compound  symmetry  method  result
tetragonal InNiCo2C  P4/mmm, tetragonal  DFT (r2SCAN)  electrons per atom (filled shells, In 5p) 2.4; band centre from the Fermi level (filled shells, In 5p) -4.15 eV; electrons per atom (filled shells, C 2p) 3.5; band centre from the Fermi level (filled shells, C 2p) -5.64 eV
tetragonal GaIrMg2Sr  P4/mmm, tetragonal  DFT (r2SCAN)  electrons per atom (filled shells, Ir 5d) 8.5; band centre from the Fermi level (filled shells, Ir 5d) -2.94 eV; electrons per atom (filled shells, Ga 4s) 1.5; band centre from the Fermi level (filled shells, Ga 4s) -6.48 eV; electrons per atom (filled shells, Ga 4p) 2.9; band centre from the Fermi level (filled shells, Ga 4p) -2.55 eV
monoclinic C5H5ClN2  P21/c, monoclinic  r²SCAN+rVV10  electrons per atom (filled shells, Cl 3p) 5.1; band centre from the valence band top (filled shells, Cl 3p) -3.94 eV
rhombohedral ZrHf4Sc3N8  R-3m, rhombohedral  DFT (r2SCAN)  electrons per atom (filled shells, N 2p) 4.2; band centre from the Fermi level (filled shells, N 2p) -5.22 eV
PbCd(BO3)2  R-3  DFT (r2SCAN)  electrons per atom (filled shells, B 2p) 1.0; band centre from the valence band top (filled shells, B 2p) -4.40 eV; electrons per atom (filled shells, O 2p) 5.0; band centre from the valence band top (filled shells, O 2p) -2.90 eV
tetragonal Hf2Sb  I4/mmm, tetragonal  DFT (r2SCAN)  electrons per atom (filled shells, Hf 5d) 3.1; band centre from the Fermi level (filled shells, Hf 5d) -2.26 eV; electrons per atom (filled shells, Sb 5s) 1.4; band centre from the Fermi level (filled shells, Sb 5s) -10.61 eV; electrons per atom (filled shells, Sb 5p) 3.5; band centre from the Fermi level (filled shells, Sb 5p) -4.05 eV
tetragonal Ba8As4OF2  I4/mmm, tetragonal  r²SCAN+rVV10  electrons per atom (filled shells, Ba 5p) 5.9; band centre from the valence band top (filled shells, Ba 5p) -13.40 eV; electrons per atom (filled shells, As 4s) 1.8; band centre from the valence band top (filled shells, As 4s) -8.86 eV; electrons per atom (filled shells, As 4p) 4.9; band centre from the valence band top (filled shells, As 4p) -0.86 eV
orthorhombic Co5Nb  Cmmm, orthorhombic  DFT (r2SCAN)  electrons per atom (filled shells, Nb 4d) 4.4; band centre from the Fermi level (filled shells, Nb 4d) -3.42 eV; electrons per atom (filled shells, Co 3d) 7.8; band centre from the Fermi level (filled shells, Co 3d) -2.64 eV